formula, symmetry, case, functional, remark, result
corundum-type Ti2O3, R-3c, "Mn substituting for Ti, 1 in 16", r²SCAN, -, unit-cell parameter a 5.095 Å; length of lattice vector c 13.81 Å; mean distance between the dopant and its 6 nearest neighbours 2.128 Å; per-atom volume change ΔV/V0 0.297 %
rhombohedral IrLaAs2 (11-20), R-3m, 6.1 Å thick film, GAM, doubtful: it includes the strain energy of another functional's geometry, specific surface energy 0.71 J/m2
Cd2Zn2S3Se, P2, "neutral Se vacancy, 32-atom cell, from the pure elements", r²SCAN, -, E_form 3.07 eV
monoclinic ordered Sn0.3Ge0.6Si0.1, Cm, "Sb at the Sn position (Sb_{Sn}) (site 1 of 3), site fraction 1/9", PET-OMAD-S (machine-learned potential), -, substitutional energy 0.40 eV
monoclinic Au4KRbCs6P4, Cm, -, HSE06, doubtful, electron band mass 0.44 mₑ
Ti3In2, R-3m, "(0001) surface, 14.6 Å film", PBEsol, -, density of states within about 0.2 eV of the Fermi energy 0.964 states/eV per atom; spin polarization ratio near the Fermi energy -15.92 %; highest spin magnetic moment among all atomic sites 0.712 Bohr magnetons
tetragonal AlZn2Y2 (100), P4/mbm, 13.8 Å thick film, r²SCAN, -, density of states within about 0.2 eV of the Fermi energy 0.848 states/eV per atom
hexagonal AlAgY (10-10), P-62m, 12.4 Å thick film, HSE06, -, workfunction 3.17 eV